Simulation summary

Task: estimate the LAK on r²SCAN geometries result for a Zn atom (neighbours O at 1.93, 1.95 and 1.98 Å; H at 1.70 Å; nearest metal Ga at 3.07 Å; 1.7 Å from the defect) at an O vacancy holding two H (charge 0; as two H on metals; the missing O was bonded to 2 In and 1 Zn; nearest metals In at 2.0 Å, Zn at 2.1 Å, In at 2.1 Å, Zn at 3.6 Å and Zn at 3.6 Å) in underdense amorphous InGaZnO4 of density 5.53 g/cm³ (remark: such values missed their lab check; a learned potential made the glass).
Answer: zinc-67 quadrupolar coupling C_Q -6.3 MHz and quadrupole asymmetry parameter η 0.88